First-principles data

[SevenNet-0 (machine-learned potential)] orthorhombic Ag2PbGeO4 (space group I222): frequency of the lowest Γ-point optical mode (negative values denote imaginary frequencies) = -35.32 cm⁻¹
[HSE06] orthorhombic AlCoRuTi (space group Pmmm): frequency of the lowest Γ-point optical mode (negative values denote imaginary frequencies) = 220.8 cm⁻¹